First-principles data

## Zr2Cu2Si3 [P4/nmm]
r2SCAN results
density: 6.02 g cm⁻³
formation energy ΔE_cp relative to the most competing phases: 31 meV per atom
E_coh: 5.34 eV per atom
DOS at E_F: 0.37 per eV per atom

## Ni3Pt4 [No. 146]
PBEsol results
density: 17.13 g cm⁻³
formation energy ΔE_cp relative to the most competing phases: 33 meV per atom
DOS at E_F: 1.64 per eV per atom

## Pb16Zr12Ti3OsO48 [No. 1]
r2SCAN results
remark: the magnetic order is undecided
largest atomic magnetic moment: 0.92 μB
saturation magnetisation μ_0M_s: 0.02 T
E(lowest non-FM order) − E(FM): 0.0 meV per magnetic atom

## Mn2FeGe3 [No. 65]
r2SCAN results
bulk modulus K: 128 GPa

## LiCuIrO4 [No. 74]
r2SCAN results
modulus of rigidity (G): 43 GPa
modulus of elasticity: 112 GPa

## ZrMnGe2 [No. 1], treated as non-magnetic
r2SCAN results
mean atomic volume: 16 Å^3/atom

## (011) MnP-type NiSi surface
r2SCAN results
remark: on (011), nearest to Si
dissociative adsorption barrier of gas-phase H2 (r2SCAN): 0.474 eV
r2SCAN saddle-point energy for H2 dissociation: 0.47 eV

## 12R-Cs2NaFeF6
r2SCAN+U results
bulk modulus K: 39 GPa

## LiAgIn2S4 [No. 82], neutral Va_{Ag}, μ_Ag at the Ag-rich limit
r2SCAN+rVV10 results
energy of formation: 1.6 eV

## Th2Co2In [No. 65]
r2SCAN+rVV10 results
density: 10.96 g cm⁻³
formation energy ΔE_cp relative to the most competing phases: -13 meV per atom
E_coh: 5.35 eV per atom
DOS at E_F: 0.52 per eV per atom

## (210) Zr2Ni2Ag surface [No. 127], treated as non-magnetic
r2SCAN results
specific surface energy: 1.9 J/m2

## Sr2Pt7Ga12 [No. 174]
r2SCAN results
modulus of rigidity (G): 41 GPa
modulus of elasticity: 111 GPa